Relaxed structures from a DFT study of Mg on Al's site at the Al core of the 30° Shockley partial in AlP (F-43m)

They can include metastable forms and reference structures, such as a clean host or a free molecule. Learned potentials proposed many of the starting structures, and made any amorphous part.

The defect in the dipole's cell (Al287MgP288, charge -1), relaxed in r2SCAN:
576
Lattice="20.7067 -18.9869 0.9243 19.6401 18.9869 -0.847 0 0 15.4947" pbc="T T T"
P 12.067 9.085 -0.37
Al 27.742 9.87 -0.302
P 16.602 5.919 -0.202
P 23.322 5.911 -0.172
Al 18.843 6.705 -0.17
Al 25.553 6.697 -0.224
P 18.816 9.073 -0.183
P 25.52 9.068 -0.227
Al 14.321 9.875 -0.25
Al 21.052 9.86 -0.177
P 14.344 12.241 -0.227
Al 23.284 13.017 -0.171
Al 23.394 3.541 -0.117
P 21.055 12.23 -0.142
Al 16.587 13.036 -0.149
P 16.658 15.406 -0.059
P 23.312 15.389 -0.096
Al 14.695 0.403 0.036
Al 21.283 0.383 0.023
Al 18.901 16.203 -0.04
P 12.532 -0.444 0.126
Al 25.942 -2.765 0.205
P 30.429 -3.516 0.293
Al 12.556 -2.819 0.273
Al 30.509 -5.864 0.429
Al 10.359 -6.08 0.451
P 10.397 -3.753 0.455
P 8.101 -6.76 0.574
Al 5.883 -2.793 0.685
Mg 32.788 -2.717 0.791
P 5.933 -0.41 0.818
Al 3.774 0.428 0.925
P 39.809 -0.407 1.031
Al 37.58 0.386 1.097
P 33.031 -0.261 1.24
P 4.089 2.784 1.163
Al 6.363 3.555 1.225
P 6.421 5.925 1.323
Al 33.317 3.608 1.426
P 33.352 5.979 1.462
Al 8.683 6.693 1.496
Al 10.945 9.92 1.542
P 9.255 -0.592 1.615
P 11.03 2.716 1.606
P 31.076 2.958 1.586
P 13.216 5.919 1.643
Al 28.886 6.759 1.603
P 28.869 9.121 1.619
Al 13.27 3.55 1.718
P 26.675 5.924 1.706
Al 15.466 6.707 1.721
P 15.45 9.074 1.698
Al 24.404 9.854 1.718
P 24.398 12.225 1.749
P 29.023 -0.414 1.845
P 17.798 2.757 1.821
P 24.514 2.755 1.824
Al 20.036 3.544 1.832
Al 26.739 3.548 1.76
P 19.967 5.913 1.774
Al 22.203 6.699 1.765
P 22.172 9.07 1.755
Al 17.693 9.867 1.753
P 17.709 12.238 1.788
Al 19.946 13.029 1.806
Al 24.652 0.383 1.931
P 20.006 15.402 1.89
Al 22.238 16.204 1.867
P 15.721 -0.399 2.026
P 22.424 -0.408 1.962
Al 11.359 0.387 1.981
Al 17.944 0.393 1.977
P 18.091 -16.218 2.135
Al 20.32 -15.421 2.094
P 20.324 -3.561 2.099
Al 15.851 -2.768 2.131
Al 22.56 -2.775 2.101
P 20.392 -13.045 2.169
Al 22.63 -12.257 2.175
Al 15.937 -12.236 2.23
P 22.654 -9.883 2.201
Al 18.173 -9.085 2.206
Al 24.898 -9.096 2.24
P 18.15 -6.715 2.188
P 24.888 -6.724 2.21
Al 20.386 -5.93 2.168
P 13.633 -3.571 2.231
P 27.071 -3.557 2.188
Al 29.322 -2.745 2.183
Al 31.081 0.678 2.171
P 15.942 -9.866 2.252
Al 13.675 -5.944 2.271
Al 27.136 -5.925 2.271
Al 9.226 -2.897 2.306
P 29.412 -9.908 2.374
Al 11.468 -9.109 2.381
P 11.454 -6.745 2.412
P 31.673 -6.682 2.402
Al 6.982 -5.979 2.521
Al 33.945 -5.913 2.638
P 7 -3.613 2.572
Al 7.243 0.398 2.626
P 34.051 -3.582 2.786
Al 36.261 -2.793 2.837
P 2.751 -0.406 2.873
Al 0.535 0.401 2.929
P 36.473 -0.413 3.021
Al 34.256 0.404 3.12
P 7.544 2.719 3.146
P 34.405 2.793 3.344
Al 32.239 6.747 3.417
Al 9.825 3.466 3.479
P 9.82 5.858 3.46
P 29.99 6.043 3.541
P 12.067 9.083 3.502
Al 30.03 3.69 3.558
Al 12.065 6.699 3.558
Al 25.557 6.708 3.646
P 25.527 9.08 3.645
Al 14.323 9.863 3.63
Al 27.751 9.884 3.568
P 14.406 2.753 3.693
P 27.855 2.76 3.69
Al 16.658 3.542 3.74
P 16.597 5.91 3.672
P 23.327 5.916 3.699
Al 18.84 6.701 3.704
P 18.819 9.071 3.69
Al 21.056 9.862 3.696
P 14.347 12.227 3.656
P 21.069 12.236 3.73
Al 16.588 13.03 3.73
Al 23.301 13.029 3.702
Al 27.978 0.368 3.811
P 21.165 2.755 3.777
Al 23.393 3.545 3.752
P 16.677 15.4 3.84
P 23.361 15.407 3.774
Al 18.907 16.202 3.848
P 19.087 -0.406 3.906
P 25.745 -0.404 3.897
Al 14.538 0.394 3.93
Al 21.306 0.387 3.888
P 21.434 -16.21 4.025
Al 23.678 -15.413 4.031
Al 19.203 -2.773 4.028
P 12.278 -0.408 4.047
Al 16.982 -15.413 4.088
P 23.753 -13.041 4.115
Al 19.275 -12.249 4.114
P 19.291 -9.875 4.14
Al 21.529 -9.089 4.134
P 21.511 -6.718 4.114
Al 17.032 -5.933 4.127
Al 23.754 -5.933 4.134
P 16.978 -3.564 4.063
P 23.689 -3.564 4.061
Al 25.931 -2.766 4.091
P 17.045 -13.034 4.153
Al 26.003 -12.252 4.175
P 26.037 -9.876 4.189
Al 14.826 -9.092 4.201
P 14.806 -6.724 4.191
P 28.303 -6.694 4.231
P 30.585 -3.451 4.2
Al 12.492 -2.774 4.152
P 12.601 -9.881 4.288
Al 28.29 -9.079 4.286
Al 10.306 -5.918 4.332
Al 30.555 -5.846 4.307
P 10.258 -3.51 4.343
P 8.095 -6.735 4.446
Al 5.959 -2.79 4.553
Al 32.901 -2.754 4.649
P 6.229 -0.414 4.644
Al 3.96 0.396 4.771
Al 31.127 0.655 4.766
P 39.757 -0.407 4.919
Al 37.536 0.395 4.984
P 4.121 2.766 5.027
P 33.195 -0.419 5.079
Al 6.383 3.545 5.081
P 6.431 5.92 5.185
Al 33.34 3.634 5.298
P 33.358 5.996 5.343
Al 8.687 6.694 5.361
Al 10.947 9.911 5.415
P 10.985 2.685 5.506
P 31.131 2.913 5.468
P 13.204 5.899 5.52
Al 28.878 6.772 5.489
P 28.865 9.131 5.496
Al 13.246 3.524 5.601
Al 26.727 3.553 5.612
P 19.97 5.912 5.646
P 26.669 5.929 5.578
Al 15.459 6.691 5.597
Al 22.205 6.697 5.636
P 15.451 9.06 5.573
P 22.172 9.067 5.628
Al 24.404 9.85 5.592
Al 17.695 9.858 5.626
P 24.394 12.219 5.627
P 17.804 2.756 5.69
P 24.504 2.758 5.695
Al 20.04 3.544 5.704
P 17.716 12.229 5.659
Al 19.953 13.026 5.676
Al 22.252 16.209 5.729
P 15.738 -0.406 5.836
P 22.403 -0.409 5.846
P 29.183 -0.353 5.751
Al 17.956 0.391 5.818
Al 24.623 0.386 5.813
P 20.024 15.399 5.761
P 18.084 -16.213 6.011
Al 20.316 -15.416 5.97
P 20.39 -13.041 6.043
Al 22.628 -12.246 6.05
Al 20.385 -5.931 6.046
P 20.32 -3.561 5.981
P 27.122 -3.534 6.049
Al 15.85 -2.774 5.987
Al 22.555 -2.775 5.979
Al 15.944 -12.232 6.105
P 15.944 -9.862 6.133
P 22.658 -9.873 6.074
Al 18.175 -9.084 6.083
Al 24.905 -9.085 6.115
P 18.149 -6.713 6.068
P 24.902 -6.711 6.083
Al 13.678 -5.95 6.127
Al 27.153 -5.909 6.144
P 13.634 -3.58 6.062
Al 29.378 -2.698 6.074
Al 11.236 0.376 6.066
P 29.413 -9.906 6.245
Al 11.467 -9.113 6.223
P 11.456 -6.751 6.217
P 31.67 -6.689 6.284
Al 6.978 -5.99 6.407
Al 9.198 -2.892 6.407
Al 33.933 -5.929 6.503
P 6.979 -3.628 6.484
P 33.977 -3.558 6.623
Al 36.244 -2.776 6.695
P 2.778 -0.398 6.677
Al 7.119 0.42 6.716
Al 0.556 0.403 6.76
P 36.429 -0.403 6.923
Al 34.201 0.412 7.044
P 7.505 2.756 7.042
P 9.207 -0.582 7.086
P 34.397 2.788 7.215
P 9.813 5.873 7.335
Al 32.23 6.76 7.293
Al 9.802 3.485 7.366
Al 30.011 3.637 7.402
P 29.995 6.003 7.402
Al 12.063 6.701 7.431
P 12.068 9.084 7.376
Al 27.741 9.871 7.447
P 16.605 5.913 7.544
Al 25.552 6.698 7.524
P 25.519 9.069 7.521
Al 14.324 9.865 7.495
P 14.35 12.237 7.517
Al 27.99 0.412 7.635
P 14.431 2.756 7.562
P 27.825 2.78 7.553
Al 23.391 3.542 7.63
Al 16.671 3.55 7.61
P 23.321 5.913 7.576
Al 18.845 6.701 7.577
P 18.82 9.069 7.564
Al 21.056 9.857 7.57
P 21.06 12.227 7.606
Al 16.598 13.028 7.597
Al 23.289 13.016 7.576
P 25.766 -0.398 7.744
P 21.16 2.753 7.654
P 16.667 15.4 7.691
P 23.319 15.388 7.652
Al 18.913 16.204 7.71
P 19.051 -0.402 7.787
Al 14.695 0.402 7.782
Al 21.28 0.384 7.768
P 21.442 -16.21 7.891
Al 23.688 -15.414 7.892
P 16.956 -3.558 7.938
P 23.706 -3.559 7.927
Al 19.185 -2.77 7.902
P 12.532 -0.445 7.873
Al 16.982 -15.42 7.967
P 17.043 -13.041 8.029
P 23.756 -13.042 7.979
Al 19.274 -12.252 7.989
Al 26.008 -12.262 8.042
P 19.294 -9.877 8.014
Al 21.531 -9.089 8.009
P 21.517 -6.718 7.986
Al 17.02 -5.929 8.002
Al 23.76 -5.929 8.006
Al 12.556 -2.82 8.02
Al 25.953 -2.76 7.952
P 26.038 -9.884 8.061
Al 14.815 -9.086 8.076
P 14.789 -6.715 8.068
P 28.298 -6.701 8.107
P 30.561 -3.469 8.092
P 12.58 -9.857 8.164
Al 28.289 -9.087 8.16
Al 10.359 -6.079 8.198
Al 30.548 -5.861 8.193
P 10.397 -3.753 8.202
P 8.1 -6.759 8.322
Al 5.888 -2.793 8.433
Al 32.836 -2.723 8.539
P 5.935 -0.41 8.566
Al 3.776 0.429 8.674
P 39.81 -0.406 8.779
Al 37.583 0.39 8.845
P 33.007 -0.367 8.939
P 4.09 2.784 8.91
Al 6.364 3.555 8.972
P 6.421 5.926 9.071
Al 33.314 3.61 9.173
P 33.349 5.977 9.209
Al 8.682 6.692 9.243
P 31.086 2.919 9.327
Al 10.946 9.904 9.293
P 9.255 -0.592 9.362
P 11.03 2.715 9.353
P 13.216 5.916 9.389
Al 28.883 6.758 9.353
P 15.456 9.064 9.438
P 28.867 9.12 9.368
Al 13.271 3.548 9.465
Al 26.735 3.549 9.507
P 19.967 5.912 9.523
P 26.672 5.925 9.455
Al 15.468 6.698 9.466
Al 22.203 6.699 9.513
P 22.172 9.069 9.504
Al 17.697 9.862 9.498
Al 24.404 9.854 9.466
P 17.715 12.232 9.534
P 24.399 12.225 9.498
P 29.004 -0.421 9.594
P 17.798 2.756 9.569
P 24.511 2.756 9.571
Al 20.035 3.544 9.58
Al 19.952 13.026 9.551
P 20.015 15.399 9.634
Al 22.245 16.204 9.613
P 22.419 -0.408 9.708
Al 11.36 0.386 9.728
Al 17.944 0.392 9.725
Al 24.646 0.386 9.676
Al 20.323 -15.42 9.842
P 20.319 -3.562 9.843
Al 22.554 -2.775 9.841
P 15.72 -0.4 9.773
P 18.093 -16.218 9.883
P 20.391 -13.045 9.917
Al 22.631 -12.256 9.923
P 22.655 -9.882 9.948
P 18.149 -6.717 9.934
Al 20.384 -5.932 9.914
P 27.093 -3.558 9.925
Al 15.85 -2.769 9.879
Al 31.064 0.64 9.927
Al 15.936 -12.241 9.977
P 15.94 -9.87 10
Al 18.172 -9.088 9.953
Al 24.901 -9.095 9.988
P 24.892 -6.723 9.957
Al 13.674 -5.944 10.018
Al 27.14 -5.926 10.022
P 13.632 -3.571 9.979
Al 29.342 -2.738 9.967
P 29.41 -9.908 10.122
Al 11.466 -9.108 10.13
Al 9.227 -2.897 10.054
P 11.453 -6.744 10.16
P 31.67 -6.696 10.162
Al 6.982 -5.978 10.269
P 7.002 -3.612 10.321
Al 33.935 -5.937 10.37
P 33.983 -3.566 10.445
Al 7.244 0.397 10.374
Al 36.252 -2.788 10.56
P 2.75 -0.406 10.62
Al 0.534 0.401 10.678
P 36.463 -0.416 10.761
Al 34.236 0.354 10.875
P 7.544 2.718 10.893
P 34.39 2.754 11.075
Al 9.825 3.464 11.226
P 9.819 5.855 11.207
Al 32.236 6.745 11.164
Al 30.034 3.671 11.3
P 29.991 6.026 11.283
Al 12.065 6.693 11.305
P 12.067 9.075 11.251
Al 27.75 9.885 11.316
P 14.406 2.753 11.441
P 27.852 2.756 11.435
P 16.596 5.91 11.421
P 23.326 5.916 11.448
Al 25.555 6.708 11.395
P 18.818 9.071 11.439
P 25.526 9.08 11.393
Al 14.324 9.854 11.362
Al 21.056 9.862 11.445
P 14.35 12.216 11.378
Al 23.301 13.028 11.45
P 21.164 2.754 11.525
Al 16.658 3.542 11.489
Al 23.392 3.544 11.501
Al 18.84 6.7 11.453
P 21.068 12.235 11.479
Al 16.588 13.028 11.471
P 23.362 15.407 11.523
P 25.733 -0.408 11.64
Al 21.304 0.386 11.636
Al 27.963 0.365 11.566
P 16.666 15.399 11.561
Al 18.9 16.2 11.58
P 19.085 -0.406 11.655
Al 14.539 0.394 11.678
P 21.434 -16.212 11.773
Al 16.971 -15.431 11.834
Al 23.679 -15.414 11.779
P 16.977 -3.565 11.81
P 23.678 -3.569 11.796
Al 19.202 -2.774 11.775
Al 25.916 -2.772 11.822
P 12.278 -0.408 11.795
P 17.037 -13.049 11.9
P 23.752 -13.042 11.862
Al 19.269 -12.257 11.861
Al 26.001 -12.255 11.923
P 19.286 -9.881 11.887
P 26.035 -9.879 11.937
Al 14.825 -9.094 11.948
Al 21.524 -9.094 11.881
P 14.805 -6.726 11.938
P 21.506 -6.723 11.859
Al 17.031 -5.935 11.874
Al 23.749 -5.938 11.879
Al 12.492 -2.774 11.9
P 12.599 -9.883 12.034
Al 28.287 -9.085 12.037
P 28.298 -6.7 11.982
P 30.57 -3.461 11.963
Al 10.306 -5.918 12.081
Al 30.55 -5.857 12.07
P 10.258 -3.509 12.092
P 8.094 -6.734 12.195
Al 5.959 -2.79 12.302
Al 32.886 -2.771 12.405
P 6.229 -0.414 12.391
Al 3.959 0.394 12.518
Al 31.127 0.626 12.523
P 39.748 -0.409 12.662
Al 37.524 0.388 12.742
P 33.194 -0.437 12.847
P 4.12 2.764 12.775
Al 6.381 3.542 12.829
P 6.428 5.916 12.932
Al 33.335 3.62 13.036
P 33.355 5.985 13.084
Al 8.685 6.689 13.109
P 31.128 2.892 13.214
Al 28.879 6.768 13.23
P 28.865 9.127 13.24
Al 10.943 9.906 13.163
P 10.985 2.685 13.254
Al 13.246 3.524 13.35
P 13.204 5.899 13.269
P 26.669 5.927 13.324
Al 15.457 6.697 13.343
P 15.446 9.067 13.318
Al 24.402 9.85 13.34
P 17.803 2.757 13.439
P 24.504 2.755 13.442
Al 26.727 3.551 13.36
P 19.969 5.913 13.395
Al 22.204 6.698 13.385
P 22.171 9.068 13.378
Al 17.69 9.862 13.372
P 17.71 12.233 13.406
P 24.393 12.219 13.376
Al 19.947 13.028 13.422
P 29.169 -0.372 13.492
Al 20.04 3.544 13.453
P 20.012 15.401 13.501
Al 22.243 16.208 13.474
P 15.739 -0.406 13.584
P 22.401 -0.411 13.593
Al 17.957 0.392 13.567
Al 24.622 0.383 13.563
Al 20.311 -15.42 13.716
P 20.319 -3.564 13.726
Al 15.852 -2.774 13.735
Al 22.554 -2.778 13.723
P 18.079 -16.22 13.756
P 20.385 -13.045 13.79
Al 22.624 -12.251 13.797
P 22.651 -9.879 13.82
Al 18.173 -9.087 13.83
P 18.148 -6.716 13.814
P 24.889 -6.721 13.829
Al 20.383 -5.933 13.792
P 13.635 -3.58 13.81
P 27.07 -3.548 13.776
Al 29.317 -2.729 13.826
Al 11.236 0.376 13.814
Al 15.941 -12.237 13.851
P 15.941 -9.866 13.879
Al 24.897 -9.093 13.862
Al 13.678 -5.95 13.874
Al 27.137 -5.92 13.893
P 29.41 -9.915 13.993
Al 11.468 -9.114 13.97
P 11.456 -6.752 13.964
P 31.669 -6.702 14.034
Al 6.977 -5.99 14.155
Al 33.942 -5.941 14.228
P 6.978 -3.628 14.233
Al 9.197 -2.892 14.155
P 34.012 -3.616 14.282
Al 36.223 -2.795 14.426
P 2.774 -0.399 14.423
Al 0.55 0.399 14.505
Al 7.118 0.419 14.464
P 36.419 -0.414 14.673
P 9.206 -0.582 14.833
Al 34.197 0.425 14.826
P 7.505 2.755 14.79
P 34.403 2.805 14.952
Al 32.233 6.755 15.039
Al 9.802 3.485 15.114
Al 30.009 3.64 15.145
P 9.812 5.872 15.083
P 29.996 6.005 15.143
Al 12.062 6.703 15.18
P 14.431 2.757 15.311
P 27.826 2.777 15.298
Al 27.996 0.407 15.386
P 21.162 2.752 15.401
Al 16.67 3.555 15.358
P 19.052 -0.403 15.535
P 25.768 -0.4 15.492
P 21.437 -16.214 15.637
Al 23.683 -15.419 15.639
Al 16.983 -15.413 15.712
P 23.75 -13.049 15.726
Al 19.274 -12.25 15.737
P 21.514 -6.719 15.734
Al 17.021 -5.929 15.749
P 16.959 -3.558 15.686
P 23.697 -3.562 15.676
Al 19.189 -2.771 15.65
P 17.045 -13.036 15.776
Al 26.001 -12.272 15.79
P 19.293 -9.876 15.761
P 26.025 -9.898 15.808
Al 14.815 -9.087 15.823
Al 21.53 -9.09 15.756
P 14.79 -6.715 15.815
Al 23.756 -5.932 15.754
P 12.582 -9.86 15.909
Al 28.274 -9.104 15.907
P 28.273 -6.731 15.852
